formula; theory; remark; formation energy (against AlH2Cp(g)) [eV]; formation energy (against Al(s), CH4(g) and H2(g)) [eV]
AlH2Cp adsorbed on Al-terminated Ni2Al3(10-11); optB88-vdW//rev-vdW-DF2; "the same calculation in rev-vdW-DF2 missed its lab check; an adsorbate's ring lies on the surface, and has nearly left its metal"; -2.36; 4.04